{"compound": "aqueous species Ce(NO3)(H2O)8²⁺", "system": "capped square antiprismatic, doublet, ligand bound by 1 O; ligand, in any protonation state: nitrate", "method": "B3LYP-D4/C-PCM with no outer waters", "maximum harmonic vibrational wavenumber [1/cm]": 3840}
{"compound": "substitution of C6H5N3 for H2O in aqueous [Pd(H2O)4]²⁺ to form [Pd(C6H5N3)(H2O)3]²⁺", "system": "ligand, in any protonation state: benzotriazole", "method": "r2SCAN-D4/SMD//B3LYP-D4 with 12 explicit outer waters", "remark": "the same calculation in ωB97M-V/SMD missed its lab check; the method's mean absolute error on like measurements is 1.9 log units; a structure keeps a stray imaginary mode", "log₁₀ K_bind (25 °C)": 9.1}
{"compound": "cyclo[C(CCH2)CCHCHCH]* + * → cyclo[C(CCH)CCHCHCH]* + H* on NiSi(111) (Ni/Si-terminated)", "method": "r2SCAN+rVV10//rev-vdW-DF2", "remark": "the same calculation in rev-vdW-DF2 missed its lab check", "reaction barrier measured from the adsorbed reactant [eV]": 1.22}
{"compound": "am-InGaZnO4", "system": "O atom (bonded to 2 In and 1 Ga; 3.77 Å from the defect) (the higher in coupling of 2 such) at interstitial H (charge +1; as a hydroxyl; nearest metals Ga at 2.3 Å, In at 2.7 Å, In at 2.8 Å, Ga at 2.8 Å and In at 3.0 Å)", "method": "HSE06 on r2SCAN geometries", "remark": "such values missed their lab check; a learned potential made the glass", "¹⁷O NMR quadrupolar coupling parameter C_Q [MHz]": 6.01}
{"compound": "native copper oxide modeled as Cu2O(100) with 5.6 bridging OH nm⁻²", "system": "reaction O-H* + TiCl4 → O-TiCl3* + HCl, lateral cell area: 1.43 nm²", "method": "HSE06-D3(BJ)//r2SCAN+rVV10", "remark": "not checked against measurements; other bonds change too", "reaction energy before product desorption, relative to the separated reactants [eV]": -1.70, "overall energy change of reaction from isolated reactants to isolated products [eV]": -1.07, "desorption energy E_des of the gas-phase product [eV]": 0.63}
{"compound": "HfF4(100) slab", "system": "reaction Hf* + 4 F* + TMEDA(g) → Hf vacancy + HfF4(TMEDA)(g) (TMEDA = tetramethylethylenediamine) at a top Hf atom (originally bonded to 6 F), lateral cell area of 1.52 nm²", "method": "rev-vdW-DF2//r2SCAN+rVV10", "remark": "not checked against measurements", "energy of the overall reaction per atom removed [eV]": 0.84}
{"compound": "W atom inserted into amorphous Ru80P20", "system": "inserted into the largest voids, then relaxed, average over sites", "method": "PBEsol on r2SCAN geometries", "remark": "not checked against measurements; a learned potential made the glass", "E_sol vs. bulk W [eV]": 0.52}
{"compound": "S on an Al site at the Σ9 (221)[1-10] symmetric tilt grain boundary of CsCl-structured NiAl", "system": "area per solute atom of 0.74 nm²", "method": "PBEsol", "remark": "not checked against measurements; the cut leaves faces that lie above the crystal's plain ones", "Δ(2γ_int) per solute atom in the Rice-Wang model, solute at its most stable site on either fracture surface (negative = embrittling) [eV]": -1.90}
{"compound": "Ga-Zn-O in the amorphous phase (Ga:Zn at. ratio 1:2)", "system": "O atom (bonded to 1 Ga and 2 Zn; 3.17 Å from the defect) at an O vacancy holding one H (charge -1; as H on metal; the missing O was bonded to 4 Zn; nearest metals Zn at 1.6 Å, Zn at 1.8 Å, Zn at 1.9 Å, Zn at 2.1 Å and Zn at 2.9 Å)", "method": "r2SCAN", "remark": "such values missed their lab check; a learned potential made the glass; it may ionize in a larger cell; metals trap two of the electrons, and in HSE06 such forms are almost never as stable as charge +1", "¹⁷O NMR quadrupolar coupling parameter C_Q [MHz]": 3.17, "EFG asymmetry parameter η": 0.57}
{"compound": "Si–C bond cleavage in Si(CH2SiH3)(OH)2-CH2SiH3 (SiC or SiCO cluster model) via acid hydrolysis with H3O⁺ in water", "system": "microsolvated by 3 additional H2O, c(etchant) = 1 mol/L, direct path without an adduct", "method": "PBE0-D3(BJ)/SMD//B3LYP-D4", "remark": "this method missed its lab check; probably too high, as the hydronium must stay beside the bond", "ΔGRC relative to isolated reactants (T = 25 °C) [kJ mol⁻¹]": 21.3, "ΔG(TS1) vs. separated reactants (H transfer, 25 °C) [kJ mol⁻¹]": 148.5, "Gibbs free energy of the intermediate (bond intact) relative to the separated reactants at 25 °C [kJ mol⁻¹]": 124.3, "G(product complex) − G(separated reactants) at 25 °C [kJ mol⁻¹]": -40.4}
{"compound": "gas-phase reaction [InCl2(NMe2)]2 → 2 InCl2(NMe2)", "method": "CCSD(T)//PBE0-D3(BJ)", "remark": "not checked against measurements", "heat of dissociation at 298 K [kJ mol⁻¹]": 259.0}
{"compound": "amorphous indium gallium zinc oxide with an atomic ratio of In:Ga:Zn = 1:3:6", "system": "O atom (neighbours Ga at 1.84 Å (which has 4 O), Ga at 1.87 Å (4 O), Zn at 2.01 Å (5 O)), quenched sample no. 1, free of defects, convolved with a 1 eV broadening function, energies calibrated on the observed peak of ZnO", "method": "r2SCAN with a full core hole", "remark": "not checked against measurements; a learned potential made the glass", "O K-edge absorption cross section at the 1st of 4 peaks [Mb]": 0.91, "σ_peak (O K-edge, 2nd of 4 peaks) [Mb]": 1.02, "O K-edge NEXAFS cross section at the 3rd of 4 maxima [Mb]": 0.73, "peak absorption cross section σ_peak at the oxygen K edge (4th peak out of 4) [Mb]": 0.46}
{"compound": "zinc-blende cobalt mononitride", "method": "rev-vdW-DF2", "remark": "not checked against measurements; has imaginary modes", "ΔGf(200 °C) from Co(s) and N2(g, 1 bar), harmonic approximation [eV atom⁻¹]": 0.190, "ΔGf(300 °C) from Co(s) and N2(g, 1 bar), harmonic approximation [eV atom⁻¹]": 0.231, "ΔGf(400 °C) from Co(s) and N2(g, 1 bar), harmonic approximation [eV atom⁻¹]": 0.270}
{"compound": "Ti2Ag", "space_group": "I4/mmm", "system": "r2SCAN structure", "method": "HSE06 + Boltzmann transport with a constant mean free path", "remark": "the same calculation in r2SCAN missed its lab check", "low-field ordinary Hall constant at 295 K for a field applied along the a direction (positive if hole-like) [×10⁻¹⁰ m³/C]": 1.06, "RH (ordinary, B → 0, B ∥ c, T = 295 K, negative if electron-like) [×10⁻¹⁰ m³/C]": 2.23, "ordinary Hall effect (OHE) coefficient averaged over orientations at 295 K (weak field, negative for electrons) [×10⁻¹⁰ m³/C]": 1.45}
{"compound": "t-phase HfO2 (P42/nmc) with 3.12% Ca (cation-site basis) and 1.56% compensating O vacancies (O-site basis)", "system": "film constrained in plane to the (111) net of the polar phase, biaxially strained by +3%, own lowest-energy orientation, alloy modeled by one Hf31CaO63 SQS", "method": "r2SCAN+rVV10", "remark": "the tetragonal cell is distorted, and is tetragonal only on average", "effective coordination number of Ca": 5.9, "mean bond distance of Ca to its bonded neighbours [Å]": 2.312, "effective coordination number of Hf": 6.6, "mean bond distance of Hf to its bonded neighbours [Å]": 2.138, "effective coordination number of O": 3.4, "mean bond distance of O to its bonded neighbours [Å]": 2.143}
{"compound": "zinc-blende GaAs", "space_group": "F-43m", "system": "vacancy of Ga, charge 0, spin 3/2, about C3v symmetry, nucleus: As with 4 Ga at 2.45 to 2.47 Å, 4.02 Å from the atom with the most spin, mean of 3 alike", "method": "r2SCAN on HSE06 geometries", "integrated spin magnetization in the atom's Voronoi volume [electrons]": 0.043}
{"compound": "gas-phase reaction La(vinyl)Cl2 → LaCl2 + vinyl", "method": "ωB97M-V//PBE0-D3(BJ)", "remark": "not checked against measurements", "bond strength as the dissociation enthalpy at T = 298 K [kJ mol⁻¹]": 348.4, "G(products) − G(reactants) at 298 K and 1 bar [kJ mol⁻¹]": 300, "G(products) − G(reactants) at 500 K and 1 bar [kJ mol⁻¹]": 265, "G(products) − G(reactants) at 700 K and 1 bar [kJ mol⁻¹]": 230}
{"compound": "atomic Br adsorbed on Ru(0001), with a quarter layer of O in hcp hollows (2×2)", "system": "adsorbate surface density 0.99 × 10¹⁸ m⁻²", "method": "r2SCAN+rVV10", "adsorbate net charge from Bader analysis [e]": -0.31, "change in work function on adsorption (ΔΦ) [eV]": -0.18, "unsigned net spin moment of the adsorbate by Hirshfeld population analysis [μB]": 0.00}
{"compound": "alpha-quartz SiO2", "space_group": "P3221", "system": "Ga on Si's site, net spin 2 μB at charge +1 and 1 μB at charge 0, in a metastable form at charge 0", "method": "HISS", "remark": "such values missed their lab check", "effective phonon energy at charge +1, +1/0 configuration coordinate [meV]": 37, "relaxation energy in charge state 0, from the equilibrium geometry of charge state +1 [eV]": 1.65, "Huang-Rhys parameter for charge state 0, from the relaxed geometry of charge state +1": 30, "effective phonon energy at charge 0, +1/0 configuration coordinate [meV]": 48, "emission FWHM at 0 K for electron capture in charge state +1 [eV]": 0.71}
{"compound": "tetragonal (P42/nmc) Hf0.5Zr0.5O2 with Al on 12.5% of the cation sites, Si on 6.25% of the cation sites and compensating vacancies on 3.12% of the O sites", "system": "stress-free, one quasi-random Hf13Zr13Al4Si2O62 cell", "method": "r2SCAN+rVV10", "remark": "the tetragonal cell is distorted, and is tetragonal only on average", "theoretical density [g cm⁻³]": 7.390, "effective polar phonon frequency [1/cm]": 271}
{"compound": "SrTiO3 perovskite (2 Y_Ti + 1 O vacancy per 8 f.u.)", "system": "lowest-energy configuration found, zero stress, space group P1", "method": "HSE06 on r2SCAN+rVV10 geometries", "remark": "not checked against measurements", "calculated band gap [eV]": 4.58}
{"compound": "gaseous Rh(PH3)⁺", "system": "triplet, cation of: (phosphine)rhodium", "method": "ωB97M-V//ωB97X-D3(BJ)", "remark": "the singlet is spin-contaminated, so the true gap is probably about twice this", "singlet energy relative to the triplet (without ZPE) [eV]": 0.26}
{"compound": "gaseous RuBr2(CO)4", "system": "name: dibromotetracarbonylruthenium", "method": "PBE0-D3(BJ)//ωB97X-D3(BJ)", "remark": "not checked against measurements", "IP_vert [eV]": 9.02, "adiabatic ionization energy [eV]": 8.58, "vertical electron affinity (VEA) [eV]": 1.03, "electron affinity (adiabatic, anion in loosely held pieces) [eV]": 1.72, "anion VDE (anion is a weakly bound complex of fragments) [eV]": 3.22}
{"compound": "O vacancy with added NH near the interface of amorphous HfO2 on amorphous In2O3", "system": "1.3 Å deep in a-In2O3, measured from interface 1", "method": "HSE06", "remark": "one site in one model", "net spin moment, q = +1 [μB]": 1, "highest Hirshfeld atomic spin density, on N, q = +1 [μB]": 0.69}